Simulation summary

When a substitutional gallium impurity at the cobalt site (Ga(Co)) (next to 4 Co, 4 Pd and 4 Pt) in Co4 Pd1 Pt3 (space group P4/mmm) (doped with 6.25% gallium) is calculated with DFT (PBEsol), the average DOS within approximately ±0.4 eV of the Fermi level is 1.171 states/eV per atom, the near-E_F spin polarization is -59.14 %, the total magnetization of the cell is 33.34 μ_B and the largest local magnetic moment (spin contribution) is 1.919 μ_B.
We ran DFT (PBEsol) on W substituting for Ti in Ti2GaN (space group P63/mmc) (1 in 16) and found that its average DOS within approximately ±0.4 eV of the Fermi level is 0.431 states/eV per atom.
When neutral antisite copper on the aluminum sublattice (Cu(Al)) in Al4 Cu1 Ni2 Pt1 (space group Pmmm) (supercell of 32 atoms) is calculated with r2SCAN+rVV10, the average DOS within approximately ±0.4 eV of the Fermi level is 0.343 states/eV per atom.
When a substitutional arsenic impurity at the germanium site (As(Ge)) in C11b molybdenum digermanide (1 of 18 replaced) is calculated with hybrid DFT (HSE06), the average DOS within approximately ±0.4 eV of the Fermi level is 0.156 states/eV per atom.
We ran hybrid DFT (HSE06) on Hf1 Y1 Zn2 (space group P4/mmm) and found that its average DOS within approximately ±0.4 eV of the Fermi level is 0.479 states/eV per atom.
When a neutral lanthanum vacancy defect (Vac(La)) in Al4 Ge2 La1 Ni1 (space group R-3m) (supercell of 32 atoms) is calculated with HLE17, the average DOS within approximately ±0.4 eV of the Fermi level is 0.439 states/eV per atom.
When a substitutional tantalum impurity at the vanadium site (Ta(V)) in 1T-vanadium(IV) telluride (1 of 9 replaced) is calculated with BEEF-vdW, the average DOS within approximately ±0.4 eV of the Fermi level is 0.792 states/eV per atom, the near-E_F spin polarization is 52.93 % and the largest local magnetic moment (spin contribution) is 1.410 μ_B.
We ran r2SCAN+SOC on a substitutional mercury impurity at the aluminum site (Hg(Al)) (4-fold site) in Al4 Ni1 Sc1 (space group P2_1/m) (1 of 16 replaced) and found that its average DOS within approximately ±0.4 eV of the Fermi level is 0.316 states/eV per atom.
We ran SCAN on diamond cubic elemental tin and found that its average DOS within approximately ±0.4 eV of the Fermi level is 0.091 states/eV per atom.
We ran DFT (PBEsol) on a substitutional yttrium impurity at the niobium site (Y(Nb)) (6-fold site) in B2 Nb3 (space group P4/mbm) (1 of 18 replaced) and found that its average DOS within approximately ±0.4 eV of the Fermi level is 0.380 states/eV per atom.
We ran DFT (PBEsol) on the neutral gallium self-interstitial (Ga(i)) in Al1 Ca1 Ga2 (space group Pnma) (supercell of 32 atoms) and found that its average DOS within approximately ±0.4 eV of the Fermi level is 0.267 states/eV per atom.
When S substituting for P in La2Pd5P2 (space group P4/mmm) (1 in 8) is calculated with DFT (PBEsol), the average DOS within approximately ±0.4 eV of the Fermi level is 0.331 states/eV per atom.
When Sc substituting for Zr (site 2 of 3) in Zr2S3 (space group R-3) (1 in 16) is calculated with GFN1-xTB (tight binding), the average DOS within approximately ±0.4 eV of the Fermi level is 2.736 states/eV per atom.
When neutral antisite selenium on the copper sublattice (Se(Cu)) in a sheet of Cu2 Sb2 Se5 (supercell of 36 atoms) is calculated with hybrid DFT (HSE06), the average DOS within approximately ±0.4 eV of the Fermi level is 0.385 states/eV per atom.
When a neutral hafnium vacancy defect (Vac(Hf)) (site 2 of 2) in Hf2 Nb1 S10 Zr2 (space group P3m1) (supercell of 45 atoms) is calculated with optB88-vdW (remark: doubtful: the cells may differ in a second way, such as a distortion that only some of them made, so their differences needn't come from the stated change), the average DOS within approximately ±0.4 eV of the Fermi level is 0.144 states/eV per atom.
We ran DFT (r2SCAN) on a substitutional gallium impurity at the silicon site (Ga(Si)) (site 3 of 5) in C1 Ge2 Si5 (space group P3m1) (doped with 20% gallium) and found that its average DOS within approximately ±0.4 eV of the Fermi level is 0.147 states/eV per atom.
We ran r2SCAN+rVV10 on a substitutional silicon impurity at the aluminum site (Si(Al)) in manganese aluminum (MnAl) (space group Pm-3m) (1 of 16 replaced) and found that its average DOS within approximately ±0.4 eV of the Fermi level is 0.536 states/eV per atom, its near-E_F spin polarization is -38.09 %, its total magnetization of the cell is 50.72 μ_B and its largest local magnetic moment (spin contribution) is 3.311 μ_B.
When Pd8 Pt1 Te6 (space group Cm) (pair in the close arrangement) is calculated with DFT (r2SCAN), the average DOS within approximately ±0.4 eV of the Fermi level is 0.530 states/eV per atom and the defect–defect interaction energy (negative if attractive) is 0.111 eV.
When Ag1 Ca2 (space group I4/mmm) is calculated with rMS-RPBEl, the average DOS within approximately ±0.4 eV of the Fermi level is 0.803 states/eV per atom.
We ran DFT (r2SCAN) on Al4 Co1 Cu2 (space group R-3m) and found that its average DOS within approximately ±0.4 eV of the Fermi level is 0.390 states/eV per atom, its near-E_F spin polarization is -25.22 % and its largest local magnetic moment (spin contribution) is 1.103 μ_B.
We ran DFT (PBEsol) on a neutral Ta-on-Ni antisite in TaRhNi4 (space group F-43m) (24-atom cell) and found that its average DOS within approximately ±0.4 eV of the Fermi level is 0.927 states/eV per atom.
We ran optB88-vdW on a neutral Ba vacancy in BaAuGa (space group P213) (24-atom cell) and found that its average DOS within approximately ±0.4 eV of the Fermi level is 0.502 states/eV per atom.
When BaMoO3 (space group P63/mmc) is calculated with optPBE-vdW, the average DOS within approximately ±0.4 eV of the Fermi level is 0.376 states/eV per atom.
We ran r2SCAN+SOC on Cu1 In1 Sc1 (space group P6_3/mmc) and found that its average DOS within approximately ±0.4 eV of the Fermi level is 0.649 states/eV per atom.
When Fe1 Ni1 Pt2 (space group P4/mmm) is calculated with AM05, the average DOS within approximately ±0.4 eV of the Fermi level is 0.996 states/eV per atom, the near-E_F spin polarization is -53.74 % and the largest local magnetic moment (spin contribution) is 3.156 μ_B.
When a substitutional silicon impurity at the carbon site (Si(C)) in Ti2AlC MAX phase (1 of 8 replaced) is calculated with r2SCAN+SOC, the average DOS within approximately ±0.4 eV of the Fermi level is 0.402 states/eV per atom.
When In1 Zr2 (space group P6_3/mmc) is calculated with N12, the average DOS within approximately ±0.4 eV of the Fermi level is 1.078 states/eV per atom.
We ran hybrid DFT (HSE06) on C substituting for N (site 1 of 2) in Zr2Ti3RuN6 (space group C2/m) (4.17% C) (remark: doubtful: the cells may differ in a second way, such as a distortion that only some of them made, so their differences needn't come from the stated change) and found that its average DOS within approximately ±0.4 eV of the Fermi level is 0.267 states/eV per atom.
When Al1 Ga1 Ir1 Mn2 Pt1 Rh2 (space group I2_12_12_1) is calculated with DFT-LDA, the average DOS within approximately ±0.4 eV of the Fermi level is 0.453 states/eV per atom, the near-E_F spin polarization is 31.12 % and the largest local magnetic moment (spin contribution) is 3.456 μ_B.
We ran OFR2 on a substitutional indium impurity at the silver site (In(Ag)) in Ag1 Cu4 U1 (space group F-43m) (doped with 25% indium) (remark: not the ground state) and found that its average DOS within approximately ±0.4 eV of the Fermi level is 0.889 states/eV per atom, its near-E_F spin polarization is 55.46 %, its total magnetization of the cell is 8.207 μ_B and its largest local magnetic moment (spin contribution) is 2.034 μ_B.
We ran mBEEF on Fe1 Pb2 (space group I4/mcm) and found that its average DOS within approximately ±0.4 eV of the Fermi level is 0.577 states/eV per atom, its near-E_F spin polarization is -34.11 % and its largest local magnetic moment (spin contribution) is 2.978 μ_B.
We ran DFT (PBEsol) on Fe substituting for Ni in ScNi4Cd (space group F-43m) (1 in 16) and found that its average DOS within approximately ±0.4 eV of the Fermi level is 0.799 states/eV per atom, its near-E_F spin polarization is -12.77 %, its total magnetization of the cell is 3.375 μ_B and its largest local magnetic moment (spin contribution) is 2.351 μ_B.